Task: estimate the r2SCAN+rVV10 result for C13H18ClNO2S in P-1.
Answer: electron effective mass m_e* at 8° to [11−1] 7.5 m0 and electron effective mass m_e* at 31° to [1−11] 17 m0

Q: What does r2SCAN give for Tb3Si2S8I in C2/c?
A: The stiffness matrix element C11 is 87.2 GPa, the stiffness matrix element C12 is 41.8 GPa, the stiffness matrix element C13 is 33.6 GPa, the stiffness matrix element C22 is 83.9 GPa, the stiffness matrix element C23 is 50.7 GPa and the stiffness matrix element C33 is 112 GPa.

Q: What does HSE06 give for Ba3TiMo2O9 in C2?
A: The calculated minimum direct band gap is 1.40 eV.

Q: What does r2SCAN give for BaIrIn2 in Cmcm?
A: The optical reflectivity R at 450 nm is 44 %, the optical reflectivity R at 550 nm is 49 %, the optical reflectivity R at 633 nm is 54 % and the optical reflectivity R at 650 nm is 55 %.

Task: estimate the r2SCAN+rVV10 shifted to the HSE06 gap result for C14H15N3O3 in P-1.
Answer: static index of refraction (electronic only) 1.86, high-frequency relative permittivity 3.45, index of refraction n for 589 nm light 1.95, long-wavelength Δn 0.598, birefringence Δn at 589 nm 0.745 and Abbe number V_d 11

Q: What does r2SCAN give for Ag4Zn4Al in I4/mmm?
A: The optical reflectivity R at 450 nm is 72 %, the optical reflectivity R at 550 nm is 74 %, the optical reflectivity R at 633 nm is 75 % and the optical reflectivity R at 650 nm is 76 %.

Q: What does r2SCAN+rVV10 give for Pd2Bi3 in R-3c?
A: The Pd 4d PDOS per atom integrated over occupied states is 9.3, the palladium 4d band centre (filled states only, Fermi level at zero) is -3.40 eV, the Bi 6s PDOS per atom integrated over occupied states is 1.8, the bismuth 6s band centre (filled states only, Fermi level at zero) is -11.01 eV, the Bi 6p PDOS per atom integrated over occupied states is 3.1 and the bismuth 6p band centre (filled states only, Fermi level at zero) is -2.94 eV.

Q: What does r2SCAN give for Ba2Mg3Ga2 in C2/m?
A: The ω_p is 3.26 eV, the r.m.s. Fermi speed is 5.15 ×10⁵ m/s, the λ × ρ_0 is 25.4 ×10⁻¹⁶ Ω m², the ω_p,min is 2.27 eV, the ħω_p (max) is 3.72 eV and the figure of merit ρλ along the optimal transport axis is 19.6 ×10⁻¹⁶ Ω m².